Simulation summary

InGaAlAs3 (space group Cm, no. 8) by LDA → volume 24 Å³ per atom
Al5P3As2 (space group Imm2) by PET-MAD-S 1.6+D3(BJ) (machine-learned potential) (remark: without LO-TO splitting) → highest zone-center phonon frequency 450 cm⁻¹
Pb2Ge2STe3 (space group R3m) by r2SCAN → volume 30 Å³ per atom
IrRu2 (space group I4/mmm, no. 139), in the IrPt2 lattice by HSE06 → density of states within about 0.2 eV of the Fermi level 0.813 states/eV per atom, mean Fermi velocity 6.539 10⁵ m/s
Li4AuI2Cl (space group P2/m, no. 10) by PBEsol+D3 → mean electron effective mass 0.23 electron masses
Ca3Al2Te6 (space group R3, no. 146) by r2SCAN (remark: doubtful) → mean electronic relative permittivity 5.960, long-wavelength refractive index (mean over directions) 2.441
MoNi5 (space group Cmmm, no. 65) by HSE06 → formation energy 0.2 eV per atom
AlGaSb2O8 (space group P2) by PBEsol → theoretical band gap 1.8 eV
Ta4Ge3Sn (space group Pm, no. 6) by HISS+SOC → density of states within about 0.2 eV of the Fermi level 0.397 states/eV per atom
LaScPd2 (space group P4/mmm, no. 123) by rev-vdW-DF2 (remark: doubtful: it includes the strain energy of another functional's geometry) → formation energy -0.8 eV per atom
Sc3Ni2Cd (space group P4/mmm, no. 123) by PBEsol → bulk modulus 97 GPa
Ba2SeH2 (space group I4/mmm, no. 139) by r²SCAN-L → formation energy -1.3 eV per atom
Y2CN2O2 (space group P63/mmc, no. 194) by PBEsol → theoretical smallest direct gap 3.907 eV
LuTaN2O (space group Ima2, no. 46) by r2SCAN → static dielectric constant 128
CaCdOS (space group P63mc, no. 186) by r2SCAN → volume 20 Å³ per atom
InTe (space group R3m) by rev-vdW-DF2 (remark: without LO-TO splitting) → highest zone-center phonon frequency 196 cm⁻¹